crystal  symmetry  system  functional  remark  segregation energy (on the site nearest the fault plane, negative if bound) [eV]
Cu  Fm-3m  Be on Cu's site at the top of the slip by 1/2[1-10] on (110)  PBEsol on r²SCAN geometries  not checked against measurements  -0.353